r2SCAN run on Be1 Cs2 Cu1 F6 [P-1, No. 2] finished: calculated least direct gap = 1.61 eV
r2SCAN+rVV10 run on Fe1 P2 Zr2 [P-3m1, No. 164] finished: formation energy = -1.19 eV/atom
r2SCAN+rVV10 run on LiV2O4 [Fd-3m] finished: density = 4.19 g/cm³, energy above competing phases = 17 meV/atom, cohesive energy = 5.92 eV/atom, states at Fermi level = 0.14 per eV per atom
r2SCAN+D4 run on Cl1 H2 P1 [Cmc21, No. 36] finished: density = 1.61 g/cm³, energy above competing phases = 103 meV/atom